HSE06 ΔSCF on r2SCAN+rVV10 geometries predicts that a Br atom (in Br3Si; bonded to Si, and to Hf of the surface; one of 2 alike) of reacted SiBr4 (split into Br3Si (on Hf and O) and Br (on Hf)) on hydroxylated (1̄11) surface of monoclinic HfO₂ with 2.3 terminal and 2.3 bridging OH groups per nm² (coverage 0.76 × 10¹⁴ cm⁻²) (remark: not checked against measurements; other products may be lower) has a core-level Br 3d5/2 binding-energy shift (relative to Br bonded to Si in gaseous SiBr4) of -1.81 eV.
r2SCAN ΔSCF on r2SCAN+rVV10 geometries gives a Br atom (in a molecule with no bond to the surface; bonded to Ti; one of 4 alike) of intact adsorbed TiBr4 on a-SiO₂ with OH coverage of 4.1 nm⁻² (coverage 0.69 × 10¹⁴ cm⁻²) (remark: not checked against measurements; one small patch, and a learned potential made the glass; the surface is metastable, as it has a lower form) a core-level Br 3d5/2 binding-energy shift (relative to Br bonded to Ti in gaseous TiBr4) of -0.74 eV, an initial-state part of the Br 3d5/2 shift (relative to Br bonded to Ti in gaseous TiBr4) of 0.10 eV and a final-state (screening) part of the Br 3d5/2 shift (relative to Br bonded to Ti in gaseous TiBr4) of -0.84 eV.
PBEsol ΔSCF on r2SCAN+rVV10 geometries gives a Br atom (bonded to Si, and to Ir of the surface; one of 3 alike) of intact adsorbed SiBr4 on Ir(111) with a quarter monolayer of O adsorbed at fcc hollows in a (2×2) pattern (coverage 0.98 × 10¹⁴ cm⁻²) (remark: not checked against measurements; at best metastable, as a reacted form is lower) a core-level Br 3d5/2 binding-energy shift (relative to Br bonded to Si in gaseous SiBr4, after adding the adsorbate-free surface's work function) of -2.05 eV.
HSE06 ΔSCF on r2SCAN+rVV10 geometries gives a Br atom (in Br3Zr; bonded to Zr, and to Zr of the surface; accepting an H bond from O) of the adsorbed product of the step O-H* + ZrBr4 → O-ZrBr3* + HBr on hydroxylated monoclinic ZrO2(-111), with 4.5 bridging OH per nm² (coverage 0.75 per nm²) (remark: not checked against measurements; the product may have lower forms) a core-level Br 3d5/2 binding-energy shift (relative to Br bonded to Zr in gaseous ZrBr4) of -2.47 eV.